PET-MAD-S 1.6+D3(BJ) (machine-learned potential) run on MgZn3Se4 [P-43m, no. 215] finished: bulk modulus = 59 GPa
r²SCAN run on Ti2PdSb3 [P-4m2, no. 115] finished: bulk modulus = 108 GPa
GGA-PBEsol run on Sr2NiAu [P6_3/mmc, no. 194] finished: bulk modulus = 28 GPa
r²SCAN run on La2AgGa [Fm-3m, no. 225], lattice fixed to that of La2AgSi finished: bulk modulus = 62 GPa
SevenNet-l3i5 (machine-learned potential) run on NbMoIr2Co4 [Cmmm, no. 65] finished: bulk modulus = 248 GPa
r²SCAN run on Al5Sb3As2 [C2, no. 5] finished: bulk modulus = 63 GPa
GGA-PBEsol run on Sc2CuAgO4 [P-6m2] finished: bulk modulus = 142 GPa
SevenNet-0 (machine-learned potential) run on CoMn2TaO6 [P1, no. 1] finished: bulk modulus = 121 GPa
PET-OMat-S (machine-learned potential) run on Sr2Mg2ZnIn3Si4 [Cm, no. 8] finished: bulk modulus = 46 GPa
PET-OMAD-S (machine-learned potential) run on ZrVMo2N4 [P-1, no. 2] finished: bulk modulus = 298 GPa
SevenNet-0 (machine-learned potential) run on TaV3Ir2Co4 [Pmc2_1, no. 26] finished: bulk modulus = 230 GPa
BLYP run on Ca3AsBrCl2 [P4/mmm, no. 123], lattice fixed to that of Ca3PBrCl2 finished: bulk modulus = 39 GPa
PET-OMat-S (machine-learned potential) run on HgCdSeTe [P-4m2] finished: bulk modulus = 38 GPa
MACE-MPA-0 (machine-learned potential) run on MgTaCo2 [Fm-3m] finished: bulk modulus = 174 GPa
r²SCAN run on Si3Bi4 [P-43m, no. 215] finished: bulk modulus = 42 GPa
HSEsol run on Ta2Nb3 [I4/mmm] finished: bulk modulus = 199 GPa
optB88-vdW run on K2CdZnF6 [Fm-3m] (remark: doubtful: the differences between the cells may be largely numerical noise or rounding) finished: bulk modulus = 67 GPa
r²SCAN run on La2BiTe [Cmme, no. 67] finished: bulk modulus = 54 GPa
GGA-PBEsol run on Mn2SiGe [P2_1, no. 4] finished: bulk modulus = 207 GPa
PET-OMat-S (machine-learned potential) run on GaAsS4 [I-4, no. 82], lattice fixed to that of InAsS4 finished: bulk modulus = 12 GPa
MACE-MPA-0 (machine-learned potential) run on Ce2TiO6 [P-3m1, no. 164] finished: bulk modulus = 191 GPa
GGA-PBEsol run on Zr7W6O30 [P3, no. 143] finished: bulk modulus = 104 GPa
PET-OMat-S (machine-learned potential) run on MnFe2Cd [P4/mmm, no. 123] finished: bulk modulus = 93 GPa
r²SCAN run on Ca6IrO [P-31m] finished: bulk modulus = 24 GPa